Calculated properties

Compound & Space group & Case & Functional & Remark & Equilibrium Ea for Ir-vacancy-assisted diffusion from the ground-state site, Ir-rich [eV] & Equilibrium Ea for Ir-vacancy-assisted diffusion from the ground-state site, Si-rich [eV] \\
\hline
IrSi & Pnma & Ru dissolved, chemical-potential range limited by precipitation of the pure elements or by vacancies forming spontaneously, without other compounds as competing phases & PBEsol on r2SCAN geometries & the same calculation in r2SCAN missed its lab check; this route is in doubt & 4.72 & 3.26 \\